* NH4At (No. 215): DFT-PBEsol formation energy -0.51 eV/atom
* Rb2CuCl2Br2 (Cmce): DFT-PBEsol formation energy -1.35 eV/atom
* Fe7Si (I4/mmm): PET-OMat-S (machine-learned potential) formation energy -0.15 eV/atom
* Ti3Nb3Rh4Cu4Al2 (Fmm2): PET-OMAD-S (machine-learned potential) formation energy -0.33 eV/atom
* cesium gold bromide Cs3Au2Br (No. 123): PET-OMAD-S+D3(BJ) (machine-learned potential) formation energy -0.77 eV/atom
* TlSe-type InKS2: DFT-PBEsol formation energy -0.95 eV/atom
* CaGe2O5 (Pbam): SCAN+rVV10 (remark: doubtful: it includes the strain energy of another functional's geometry) formation energy -2.39 eV/atom
* LaScP (I4/mmm): r²SCAN+SOC (remark: doubtful: it includes the strain energy of another functional's geometry) formation energy -1.19 eV/atom
* HAlSeO5 (C2/c): DFT-PBEsol formation energy -1.53 eV/atom
* Ti-Ir compound Ti4Ir3 (No. 148): DFT-PBEsol formation energy -0.78 eV/atom
* Al3NiPt2Ti2Hf (No. 38): BLYP formation energy -0.87 eV/atom
* Ta-Mo-W-Co compound Ta6MoW4Co (No. 44): PET-OMat-S (machine-learned potential) formation energy -0.10 eV/atom
* Pt2Ti2S6TeSe (No. 1): rVV10 formation energy -0.84 eV/atom
* LaLuW3O12 (Cc): DFT-r2SCAN formation energy -2.85 eV/atom
* CsRbC2O2 (Cmcm): vdW-DF-C09 (remark: doubtful: it includes the strain energy of another functional's geometry) formation energy -0.96 eV/atom
* barium indium phosphide Ba3In2P4 (No. 12): DFT-HSE06 formation energy -0.89 eV/atom
* Al2Ga4PSb2As3 (No. 1): DFT-HSE06 formation energy -0.40 eV/atom
* sodium magnesium aluminum selenide NaMg2AlSe4 (No. 121): DFT-HSE06 formation energy -1.29 eV/atom
* Y-Zn-Ga compound Y3Zn2Ga (No. 164): DFT-PBEsol formation energy -0.47 eV/atom
* PdNiSn (P21/m): DFT (LDA) (remark: doubtful: it includes the strain energy of another functional's geometry) formation energy -0.37 eV/atom
* Sc-Ir-Pt compound Sc6Ir5Pt (No. 65): DFT-PBEsol formation energy -1.03 eV/atom
* titanium platinum nickel germanide Ti3Pt2NiGe3 (No. 44): MACE-MPA-0 (machine-learned potential) formation energy -0.77 eV/atom
* MnBaP2O7 (No. 2): DFT-HSE06 formation energy -2.69 eV/atom
* MgGe2I6 (C2/m), sheet, 1 layer: r²SCAN+rVV10 formation energy -0.82 eV/atom
* Rh-Zn compound RhZn8 (No. 139): DFT-PBEsol formation energy -0.13 eV/atom
* manganese hafnium sulfide Mn2Hf3S8 (No. 12): GAM formation energy -1.00 eV/atom
* corundum-type titanium sesquioxide: DFT-r2SCAN formation energy -3.20 eV/atom; vs measured: formation enthalpy -1519 kJ/mol, or -3.1486 eV/atom (298 K)
* La4N2SSe2 (No. 12): GAM (remark: doubtful: it includes the strain energy of another functional's geometry) formation energy -1.46 eV/atom
* Y2Ti2Ga2B (C2/m): DFT-PBEsol formation energy -0.35 eV/atom
* NaGaO2 (I-42d): MS1 (remark: doubtful: it includes the strain energy of another functional's geometry) formation energy -1.96 eV/atom
* trisilver tetroxide (No. 14): DFT-r2SCAN (remark: doubtful) formation energy -0.14 eV/atom
* VMo3 (Fm-3m): DFT-r2SCAN formation energy -0.11 eV/atom